First-principles data

NbC (niobium carbide) in Fm-3m, W_i defect by RPBE on r²SCAN geometries (remark: not checked against measurements; the ideal crystal is unstable in this method) => E_sol(W) vs. bulk W 9.87 eV
hydrogenated amorphous SiC with 42 atomic percent hydrogen (simulated as Si40C44H60), one CO molecule, energetically preferred site in one glass model, centered 2.43 Å from the nearest atom of the unperturbed network, closest approach C–H at 2.40 Å by r²SCAN on r²SCAN+rVV10 geometries (remark: not checked against measurements; the glass is a bond-switching model; for the intact gas, which may also react with the glass) => ΔE_sol (free gas → dissolved state, negative if exothermic) 0.02 eV
added K atom in a-AlN, q = +1, midgap Fermi level, mean over the most stable site in each supercell by HSE06 on r²SCAN geometries (remark: not checked against measurements; a learned potential made the glass; the glass settled further in some cells) => solution energy relative to a free K atom 0.20 eV
MoSi2 (molybdenum disilicide) in I4/mmm, Ag_i defect by optB86b-vdW on r²SCAN geometries (remark: not checked against measurements; may not be converged with the cell's size) => E_sol(Ag) vs. bulk Ag 6.20 eV
Ni3Si (trinickel silicide) in Pm-3m, V_Si–B complex, B with 12 Ni neighbors, incl. vacancy formation, μ_B from α-B, μ_Si from elemental Si by PBEsol on rescaled r²SCAN geometries (remark: not checked against measurements) => solution energy without ZPE correction 2.58 eV
densified amorphous SiO2 network, one HCl molecule, energetically preferred site in one glass model, centered 3.01 Å from the nearest atom of the unperturbed network, closest approach H–O at 2.04 Å by rev-vdW-DF2 on r²SCAN+rVV10 geometries (remark: not checked against measurements; the glass is a bond-switching model; for the intact gas, which may also react with the glass) => ΔE_sol (free gas → dissolved state, negative if exothermic) -0.17 eV
CuAl2 (copper dialuminide) in I4/mcm, Mn_Al defect by PBEsol on r²SCAN geometries (remark: not checked against measurements) => dissolution energy of Mn with elemental bulk Mn and Al as reference states 0.77 eV
Cu (copper) in Fm-3m, N_i defect, most favorable position, N 6-fold coordinated by Cu, with respect to N in gaseous N2 by RPBE on rescaled r²SCAN geometries (remark: the same calculation in r2SCAN missed its lab check on heats of solution) => solution energy without ZPE correction 2.36 eV, ZPE-corrected solution energy (ZPE from r2SCAN) 2.38 eV